Calculations on PdPtSi (P-62m, #189) (on the lattice of PdNiSi) with PBE yield a theoretical band gap of 0.00 eV. With GW (G₀W₀@PBE), we obtain for Hg3S2Te (C2, #5) (+3.6% biaxial strain in the (100) plane) a theoretical band gap of 1.25 eV.